Within DFT-PBEsol, Rb4PtAs2 (R-3m) (at 4.5 GPa) is found to have a volume of 32.2 Å3/atom.
Within HSE06+D3, C2N2 (Pbca) is found to have a calculated minimum direct energy gap of 6.258 eV.